monoclinic CH5ClNO3PZn (P21/c) by r2SCAN+rVV10 => magnitude of CQ(Zn) 6.20 MHz, max. NQR freq. (Zn) 1.69 MHz, electric field gradient Vzz at C 4.02 ×10²¹ V/m², quadrupole asymmetry parameter for carbon 0.03, electric field gradient Vzz at P 1.10 ×10²¹ V/m², quadrupole asymmetry parameter for phosphorus 0.56
ZnIn2VO6 (P1) by r2SCAN+U => heat of formation -2.00 eV/atom